- bare amorphous InGaZnO4, Si atom (bonded to N and 3 C) of intact adsorbed SiMe3(NMe2), coverage 0.86 per nm²: HSE06 ΔSCF on r²SCAN+rVV10 geometries (remark: its lab check passed, but had no case like this; one small patch, and a learned potential made the glass) silicon 2p3/2 ionisation energy referred to the adsorbate-free surface's vacuum level after calibration against a single measured line 106.81 eV
- clean Mo(110) surface, reaction C5H13O2Si* + H2O → C5H14O3Si + H* at a full inhibitor layer of trimethoxy(propyl)silane (bound by Si(nPr)(OMe)3 → SiC5H13O2* + CH2O* + ½ H2; 2.0 per nm²), surface cell area 1.54 nm², p = 10 Pa: transition-state theory on r²SCAN+rVV10 (remark: this method missed its lab check on layers' densities and losses; a higher saddle may lie on the way; a lower path may exist; with estimated vibrations) log10 of the prefactor of the reaction from the adsorbed state in s⁻¹ at 250 °C 13.4, log10[k(250 °C)/s⁻¹] for the adsorbed precursor state reacting -5.4
- amorphous SiO2 surface with an OH density of 4.1 nm⁻², reaction C5H9O2* + H2O → tBuCOOH + OH* at a full inhibitor layer of pivalic acid (bound by tBuCOOH + OH* → C5H9O2* + H2O; 2.8 per nm²), surface cell area 1.45 nm², p = 10 Pa: transition-state theory on r²SCAN+rVV10 (remark: this method missed its lab check on layers' densities and losses; a higher saddle may lie on the way; one patch of a glass that a learned potential made; the slab has a lower form) activation energy for reaction out of the adsorbed state from the Arrhenius equation at 250 °C 0.70 eV, log10 of the prefactor of the reaction from the adsorbed state in s⁻¹ at 250 °C 10.5, log10[k(250 °C)/s⁻¹] for the adsorbed precursor state reacting 3.7, log10 of the reverse rate constant in s⁻¹ at 250 °C 5.1, log10 of the fraction of impinging molecules that react at 250 °C -7.0
- monoclinic HfO2, La dopant on a Hf site, charge 0, spin 1/2, about C1 symmetry, nucleus: O with 2 Hf at 2.04 to 2.10 Å, 1 O at 2.10 Å and 1 La at 2.36 Å, with the most spin: HSE06 a_iso(¹⁷O) -56.0 MHz, ¹⁷O axial hyperfine parameter b with A∥ = a + 2b -81.0 MHz, CQ(¹⁷O) -8.18 MHz, EFG asymmetry parameter η 0.33, ∫(ρ↑ − ρ↓) dV over the atom's Voronoi cell 0.488 electrons, PAW-sphere s spin population of the atom 0.010 electrons
- SiCl2 on Si/Ru(0001) at an Si precoverage of 15.7 atoms/nm², supercell area of 1.02 nm²: r²SCAN+rVV10//rev-vdW-DF2 (remark: the same calculation in rev-vdW-DF2 missed its lab check on clean surfaces; the layer is metastable) adsorption energy ΔE_ads (exothermic negative) -2.70 eV, ΔΔE_ads vs. clean surface (positive = weaker binding) 1.20 eV